* Pt5Ni4Cu (110) [P4/mmm], 3.8 Å film: PBEsol+DMFT maximum long-time d-shell magnetic moment in the paramagnetic phase 0.636 μB, max. d-shell μ_inst 1.081 μB, ratio of the quasiparticle effective mass to the band mass 1.934
* Fe3As (10-10) [P6_3/mmc], 13.0 Å film: PBEsol+DMFT maximum long-time d-shell magnetic moment in the paramagnetic phase 2.217 μB, max. d-shell μ_inst 2.550 μB
* CaRhCoP2 [I-4m2], Rh_Co⁰, 25-atom cell: PBEsol+DMFT maximum long-time d-shell magnetic moment in the paramagnetic phase 0.442 μB, max. d-shell μ_inst 1.421 μB
* Mn2Ga2Ge (10-10) [P-3m1], 10.6 Å film: PBEsol+DMFT maximum long-time d-shell magnetic moment in the paramagnetic phase 3.262 μB, max. d-shell μ_inst 3.449 μB
* V4MoAl [P4/mmm]: PBEsol+DMFT maximum long-time d-shell magnetic moment in the paramagnetic phase 0.299 μB, max. d-shell μ_inst 1.955 μB
* CrAl [Imma], neutral Cr vacancy, 36-atom cell: PBEsol+DMFT maximum long-time d-shell magnetic moment in the paramagnetic phase 1.618 μB, max. d-shell μ_inst 2.531 μB
* Hf3TiAs4 [P3m1]: PBEsol+DMFT maximum long-time d-shell magnetic moment in the paramagnetic phase 0.121 μB, max. d-shell μ_inst 1.623 μB, ratio of the quasiparticle effective mass to the band mass 1.082
* gupeiite (Fe3Si), Ir_Fe (next to 8 Fe), 1 in 24: PBEsol+DMFT maximum long-time d-shell magnetic moment in the paramagnetic phase 2.297 μB, max. d-shell μ_inst 2.577 μB
* VWPt6 [P-6m2]: PBEsol+DMFT maximum long-time d-shell magnetic moment in the paramagnetic phase 0.670 μB, max. d-shell μ_inst 1.982 μB
* bcc Au, Cr_Au, 6.25% Cr: PBEsol+DMFT maximum long-time d-shell magnetic moment in the paramagnetic phase 4.411 μB, max. d-shell μ_inst 4.483 μB
* bcc Fe [Im-3m]: PBEsol+DMFT maximum long-time d-shell magnetic moment in the paramagnetic phase 1.645 μB, max. d-shell μ_inst 2.279 μB
* Cu2SiSe4 [I-42m], neutral Cu vacancy, 35-atom cell: PBEsol+DMFT maximum long-time d-shell magnetic moment in the paramagnetic phase 0.026 μB, max. d-shell μ_inst 0.452 μB